MgSi<sub>9</sub>C<sub>9</sub> [P3m1], (0001) slab / DFT (PBEsol) (remark: may be polar) / surface energy per unit area 3.16 J/m2
RhPtNaO<sub>4</sub> [Imma], (001) slab / DFT (r2SCAN) (remark: may be polar) / surface energy per unit area 1.46 J/m2
SnHfO<sub>4</sub> [P2<sub>1</sub>2<sub>1</sub>2], (011) slab / DFT (r2SCAN) / surface energy per unit area 1.60 J/m2
Nd<sub>6</sub>Sr<sub>21</sub>O<sub>26</sub> [I4/mmm], (103) slab / DFT (r2SCAN) / surface energy per unit area 0.73 J/m2